Calculated properties

Q: What does PBEsol ΔSCF on r²SCAN+rVV10 geometries give for a surface O atom (bonded to 2 Ta, and to Ta of the adsorbate; 1.9 Å below the adsorbate-free surface's top heavy atom) beside the adsorbed product of the step O-Ta(NMe2)4* + H2O → O-Ta(NMe2)3(OH)* + HNMe2 (earlier: Ta(NMe2)5 binds at O-H and loses NMe2 as HNMe2) on amorphous Ta2O5 with 4.7 OH per nm² (coverage 0.79 per nm²) (remark: its lab check passed, but had no case like this; one small patch, and a learned potential made the glass; the surface is metastable, as it has a lower form; the product may have lower forms)?
A: The core-level O 1s binding energy (from the vacuum level of the adsorbate-free surface, calibrated to one measured line) is 535.29 eV and the core-level O 1s binding-energy shift (relative to the substrate's own line) is -0.05 eV.

Task: estimate the HSE06 on r²SCAN geometries result for a Zn atom (bonded to 5 O; to 6 O without the defect; 2.29 Å from the defect) at an O vacancy with one H 2.9 Å away (charge -1; as H on metal; the missing O was bonded to 4 Zn; the metals nearest to the vacant site are Zn at 1.5 Å, Zn at 1.6 Å, Zn at 1.8 Å, Zn at 2.3 Å and Zn at 3.2 Å) in amorphous ternary oxide containing indium and zinc in a mole ratio of 1 to 2 (remark: such values missed their lab check; a learned potential made the glass; it may ionize in a larger cell; metals trap two of the electrons, and in HSE06 such forms are almost never as stable as charge +1).
Answer: quadrupole coupling C_Q of ⁶⁷Zn -20.7 MHz

Q: What does DFT (r2SCAN) give for an O atom (bonded to 2 In and 1 Zn; 3.75 Å from the defect) at an O vacancy with one H 3.4 Å away (charge -1; as H on metal; the missing O was bonded to 1 In, 1 Ga and 2 Zn; the metals nearest to the vacant site are In at 1.4 Å, In at 2.1 Å, In at 2.1 Å, Zn at 3.0 Å and Ga at 3.4 Å) in amorphous 4:2:3 indium-gallium-zinc oxide (remark: such values missed their lab check; a learned potential made the glass; metals trap two of the electrons, and in HSE06 such forms are almost never as stable as charge +1)?
A: The quadrupole coupling C_Q of ¹⁷O is 5.34 MHz and the field-gradient asymmetry η is 0.57.

Q: What does r²SCAN+rVV10//rev-vdW-DF2 give for adsorbed SiH3N(CH3)2 on a CoSi(100) surface terminated by cobalt and silicon and already carrying 2.6 acetylacetonate ligands per square nanometer (1.56 nm² cell, acac: acetylacetonate) (remark: the same calculation in rev-vdW-DF2 missed its lab check on clean surfaces; it may split as it lands; an adsorbed state may be short-lived; the slab's lower magnetic state isn't used; the clean surface's cell may differ in width; it binds differently on the clean surface)?
A: The change in adsorption energy from the clean surface (positive if weaker) is 1.95 eV.

Task: estimate the DFT (r2SCAN) result for substitutional In on an Si site near the amorphous SiO2/amorphous InGaZnO4 interface (4-coordinated site (all O) in amorphous SiO2, 5.8 Å away from interface 2) (remark: one site in one model; a metastable level in HSE06; involves a charge at which the stack's own anions bond to each other; not converged with the cell's size; the same calculation in HSE06 missed its lab check).
Answer: transition level above valence band of amorphous InGaZnO4 (+1/0) 1.02 eV

Task: estimate the G0W0@r²SCAN + r²SCAN relaxation energies result for the point defect W_In in InAl3P4 (P-43m, #215) (chemically ordered alloy) (remark: spin-orbit coupling matters here, and is left out; less sure for a partly filled d or f shell; the host's gap may be too narrow; not converged with the cell's size; not checked against measurements).
Answer: transition level above valence band (0/-1) 2.38 eV

Task: estimate the DFT-PBEsol result for lithium and gallium co-doped ZnO, hexagonal BN-like polymorph with planarity enforced, 25% and 25% of cation sites respectively (zero external stress, random alloy modelled by one Zn24Li12Ga12O48 SQS) (remark: not checked against measurements).
Answer: lattice constant a 3.404 Å and lattice constant c 4.334 Å

Task: estimate the LAK on r²SCAN geometries result for a Zn atom (bonded to 4 O; 3.42 Å from the defect) at an O vacancy (charge 0; the missing O was bonded to 1 In and 3 Zn; nearest metals Zn at 1.8 Å, Zn at 1.9 Å, In at 2.2 Å, Zn at 2.8 Å and Zn at 3.4 Å) in amorphous ternary oxide containing indium and zinc in a mole ratio of 1 to 3 (remark: such values missed their lab check; a learned potential made the glass).
Answer: quadrupole coupling C_Q of ⁶⁷Zn 16.3 MHz

Q: What does hybrid DFT (HSE06) give for a near-interface O vacancy complexed with 2 F atoms at a-Al2O3/β-Ga2O3(-201) (0.7 Å from interface 2 on the amorphous Al2O3 side) (remark: one site in one model)?
A: The net spin moment (charge state 0) is 0.00 μB.

Task: estimate the ωB97M-V/C-PCM//B3LYP-D4 result for the aqueous cleavage of the Hf-O bond of Hf(OH)3-OZr(OH)3 (a cluster model of doped or mixed HfO2) by H2O2 (keeping its O-O bond) (3 further explicit waters, etchant at 1 mol/L, a path on which the metal first binds the new group) (remark: this method missed its lab check; includes the metal's uptake of water; the metal may hold too few waters; forms with a further bridge, which can be much lower, were left out).
Answer: Gibbs energy of the reactant complex relative to the separated reactants (25 °C) -110.5 kJ/mol, Gibbs energy of the first transition state relative to the separated reactants (Hf-O forms, 25 °C) -97.2 kJ/mol, Gibbs energy of the first intermediate relative to the separated reactants (with the bond whole and a new group other than water on the metal, 25 °C) -137.7 kJ/mol, Gibbs energy of the second intermediate relative to the separated reactants (with the bond whole and a new group other than water on the metal, 25 °C) -159.3 kJ/mol and Gibbs energy of the third intermediate relative to the separated reactants (with the bond whole and a new group other than water on the metal, 25 °C) -149.0 kJ/mol

Task: estimate the ωB97M-V/C-PCM//B3LYP-D4 with no outer waters and a literature proton hydration energy result for the acid dissociation [Ce(C2O4)(H2O)6]²⁺ ⇌ [Ce(C2O4)(OH)(H2O)5]⁺ + H⁺ in water (ligand, in any protonation state: oxalate) (remark: the same calculation in ωB97M-V/SMD missed its lab check).
Answer: pKa at 25 °C -10.4

Q: What does HSE06 on r²SCAN geometries give for an O atom (bonded to 3 In and 1 Ga; 3.70 Å from the defect) at interstitial H (charge -1; as a hydroxyl; nearest metals In at 2.6 Å, In at 2.6 Å, In at 2.6 Å, Ga at 2.8 Å and In at 2.9 Å) in amorphous In-Ga oxide (In:Ga = 2:1) (remark: such values missed their lab check; a learned potential made the glass; it may ionize in a larger cell; metals trap two of the electrons, and in HSE06 such forms are almost never as stable as charge +1)?
A: The quadrupole coupling C_Q of ¹⁷O is 2.97 MHz.

Task: estimate the transition-state theory on r²SCAN+rVV10 result for a single In adatom on monolayer WSe2 (remark: this method missed its lab check on barriers).
Answer: rate per path of hopping in the easiest direction (25 °C) 1.7e+10 s⁻¹ and rate per path of hopping in the easiest direction (100 °C) 3.9e+10 s⁻¹

Task: estimate the hybrid DFT (HSE06) result for the point defect Nb_Si in beta-silicon nitride (P63/m, #176) (charge 0, spin 1/2, about Cs symmetry, nucleus: Si with 4 N at 1.70 to 1.73 Å, 3.2 Å from the atom with the most spin).
Answer: net spin on the atom (in its Voronoi cell) 0.007 electrons, net s spin on the atom (in its PAW sphere) 0.003 electrons, net p spin on the atom (in its PAW sphere) 0.005 electrons and net d spin on the atom (in its PAW sphere) 0.001 electrons

Q: What does ωB97M-V//r²SCAN+rVV10 give for the reaction O-Fe(iPr-amd)* + H2 → O-FeH* + HiPr-amd (co-reactant's ligand exchange; following O-H* + Fe(iPr-amd)2 → O-Fe(iPr-amd)* + HiPr-amd; the grafted Fe is bonded to one O and one OH of the surface; iPr-amd = N,N'-diisopropylacetamidinato) on α-cristobalite SiO2(101) with single silanols (one OH per surface Si) at 4.9 per nm² (1.63 nm² surface cell) (remark: r2SCAN+rVV10 missed its lab check on barriers; a lower path may exist)?
A: The activation barrier (from the adsorbed state) is 0.83 eV, the transition-state energy (relative to the separated reactants) is 0.74 eV, the reverse barrier (from the adsorbed products) is 1.03 eV and the overall barrier (largest rise from any state to a later one, desorption included) is 1.69 eV.

Q: What does HSE06//r²SCAN+rVV10 give for alpha-Al2O3 (0001) bearing 15.3 bridging OH per nm², with 10.2 OH per nm² replaced by Br (1.37 nm² surface cell) (remark: a rebuilt layer, which a real surface needn't reach)?
A: The shift of the vacuum level from the unmodified surface (against the potential deep in the slab) is 3.08 eV.

Task: estimate the RPBE on rescaled r²SCAN geometries result for a freestanding [110]-oriented nanowire, 1.21 nm in diameter, of OsAl (Pm-3m, #221) (36-atom Al18Os18 repeat unit) (remark: not checked against measurements).
Answer: excess energy over the bulk crystal (0 K) 0.726 eV/atom and excess energy per nominal surface area (0 K) 2.55 J/m²

Task: estimate the HSE06 on r²SCAN geometries result for a Ga atom (bonded to 4 O at 1.84 to 1.90 Å) (the higher in coupling of 2 such) in amorphous In-Ga oxide (In:Ga = 1:2) (defect-free, quenched sample 4) (remark: such values missed their lab check; a learned potential made the glass).
Answer: quadrupole coupling C_Q of ⁷¹Ga 17.8 MHz

Q: What does PBEsol on rescaled r²SCAN geometries give for the point defect Ar_i in hafnium nitride (Fm-3m, #225) (Ar_N plus the displaced N atom, 1 bar Ar atmosphere, compound formation excluded) (remark: not checked against measurements; the small cell strains the interstitial, raising its energy)?
A: The log10 of the solubility in Ar atoms per host atom (100 °C) is -190.0, the log10 of the solubility in Ar atoms per host atom (400 °C) is -108.3 and the log10 of the solubility in Ar atoms per host atom (800 °C) is -70.4.

Task: estimate the r²SCAN-D4//ωB97X-D3(BJ) result for the reactant complex of the gas-phase reaction Al(CH3CH(CH3)O)(CH3)2 + SiCl(OSiH3)3 → Al(CH3CH(CH3)O)(CH3)Cl + Si(CH3)(OSiH3)3 (singlet; second reactant: a molecular model of a chloride; surface modeled: silica) (remark: not checked against measurements).
Answer: enthalpy at 298 K relative to the separated reactants -93.3 kJ/mol

Task: estimate the DFT (r2SCAN) result for an O atom (bonded to 1 In and 2 Ga; 2.63 Å from the defect) at interstitial H (charge -1; as a hydroxyl; nearest metals Ga at 2.3 Å, Ga at 2.3 Å, Ga at 2.7 Å, In at 2.8 Å and In at 2.9 Å) in amorphous 2:3:1 indium-gallium-zinc oxide (remark: such values missed their lab check; a learned potential made the glass; metals trap two of the electrons, and in HSE06 such forms are almost never as stable as charge +1).
Answer: quadrupole coupling C_Q of ¹⁷O 5.67 MHz and field-gradient asymmetry η 0.05

Q: What does HSE06-D3(BJ)//r²SCAN+rVV10 give for the reaction O-H* + Zr(NEt2)4 → O-Zr(NEt2)3* + HNEt2 (first ligand exchange) on hydroxylated ZrO2(-111) of the monoclinic phase, with 4.5 bridging OH groups per nm² (1.33 nm² supercell) (remark: r2SCAN+rVV10 missed its lab check on barriers; a barrierless path may exist)?
A: The activation barrier (from the adsorbed state) is 0.20 eV, the transition-state energy (relative to the separated reactants) is -2.19 eV and the reverse barrier (from the adsorbed products) is 0.86 eV.

Task: estimate the B3LYP-D4/C-PCM result for aqueous-phase scission of the silicon–oxygen bond in Si(OSiH3)(OH)2-OSiH3 (a molecular model for SiO2) by the HF2⁻ ion (associative pathway, 6 additional explicit waters, etchant concentration 1 mol/L) (remark: this method missed its lab check).
Answer: Gibbs energy rise at 25 °C (between the two points that set ωB97M-V's barrier) 48.8 kJ/mol

Task: estimate the DFT-PBEsol result for Pca21 Hf0.5Zr0.5O2 with N replacing 1.56% of the anions and F replacing 1.56% of the anions (0 GPa, one Hf16Zr16O62NF quasirandom supercell, spatially uniform +P to −P switching, tetragonal pathway) (remark: the same calculation in r2SCAN+rVV10 missed its lab check; real films switch at far lower fields).
Answer: intrinsic coercive field from the path's steepest slope (forward) 14.5 MV/cm and intrinsic coercive field from the path's steepest slope (backward) 13.8 MV/cm

Task: estimate the LAK on r²SCAN geometries result for an O atom (bonded to 2 In and 1 Ga; 3.26 Å from the defect) at interstitial H (charge -1; as H on metal; nearest metals In at 1.8 Å, Zn at 2.5 Å, Ga at 2.9 Å, In at 3.1 Å and Ga at 3.1 Å) in a-InGaZnO4 obtained at a quenching rate of 3 K ps⁻¹ (remark: such values missed their lab check; a learned potential made the glass; usually not the lowest form at this charge; includes a lasting rearrangement of the glass).
Answer: quadrupole coupling C_Q of ¹⁷O 4.67 MHz

Q: What does transition-state theory on HSE06-D3(BJ) on r²SCAN+rVV10 geometries give for one He atom on free-standing monolayer 1H-MoSe2 with O in place of one Se of the upper face (remark: not checked against measurements; rough, by a factor of ten or more; no tunnelling)?
A: The log10 of the rate of crossing the barrier through the sheet in s⁻¹ (per opening, from the gas at 1 bar, 25 °C) is -74.1 and the log10 of the rate of crossing the barrier through the sheet in s⁻¹ (per opening, from the gas at 1 bar, 400 °C) is -29.1.

Q: What does ωB97M-V//ωB97X-D3(BJ) give for an intermediate of the gas-phase ligand exchange NbCp(CO)4 + AlCl3 → NbCl(CO)4 + AlCpCl2 (spin multiplicity 1, containing both the breaking and the forming bonds) (remark: not checked against measurements)?
A: The enthalpy at 298 K relative to the separated reactants is 9.8 kJ/mol.

Task: estimate the RPBE//rev-vdW-DF2 result for the transfer of one iodine atom from AlI3* to the surface, leaving AlI2*, on Cl-modified IrAl(110) (Al/Ir-terminated, 7.8 preadsorbed Cl/nm²) (surface cell area 1.02 nm²) (remark: the barrier may be too high, as the path starts above the reactants' lowest state; any barrier to entering the layer is left out; the saddle is mainly another motion than the bond's breaking).
Answer: energy of the transition state relative to the gas-phase reactant 1.30 eV

Q: What does PBEsol ΔSCF on r²SCAN+rVV10 geometries give for a C atom (bonded to H and C, and to 3 Ru of the surface) of intact adsorbed dicobalt hexacarbonyl tert-butylacetylene on pristine ruthenium (0001) substrate (θ = 0.63 nm⁻²) (remark: its lab check passed, but had no case like this; partly dissociated, with a bond stretched by over 18%)?
A: The core-level C 1s binding energy (from the Fermi level, calibrated to one measured line) is 284.22 eV.

Task: estimate the hybrid DFT (HSE06) result for O_i near the SiO2/GaN interface, both polar faces of GaN (0.2 Å into the GaN from interface 1, the Ga face, (0001), of GaN against SiO2, bonded to 4 Ga at charge +2, bonded to 3 Ga at charge -2) (remark: one site in one model; includes a wider rearrangement of the stack; the defect moves or rebonds away from this site; not converged with the cell's size; its depth differs with its charge; this method missed its lab check).
Answer: effective correlation energy U (charge 0) 0.87 eV

Task: estimate the r²SCAN with half a core hole result for an O atom (neighbours Ga at 1.86 Å (which has 4 O), Ga at 1.86 Å (4 O), Ga at 1.89 Å (4 O)) in amorphous ternary oxide containing gallium and zinc in a mole ratio of 1 to 1 (defect-free, melt-quenched sample 1, broadened by 1 eV, energy scale aligned to the experimental peak of ZnO) (remark: such values missed their lab check; a learned potential made the glass).
Answer: onset of the O K-edge absorption (where the cross-section reaches 0.25 Mb) 533.46 eV, centroid of the O K-edge absorption (over 528 to 548 eV) 539.54 eV, peak energy of the O K-edge absorption (1st of 2 peaks) 538.6 eV and peak energy of the O K-edge absorption (2nd of 2 peaks) 543.9 eV

Q: What does CCSD(T)//PBE0-D3(BJ) give for the gas-phase reaction Si(OMe)3(OAc) → Si(OMe)3 + OAc (remark: not checked against measurements; the program warned about an electronic state)?
A: The bond dissociation enthalpy at 298 K is 534.7 kJ/mol.